Cs5K4Au (I4/mmm, no. 139) | r²SCAN | volumetric mass density 1.94 g/cm^3 | E_hull (compound itself excluded from the hull) 1 meV per atom | cohesive energy (E_coh) 1.10 eV/atom | total DOS at the Fermi energy 0.72 per eV per atom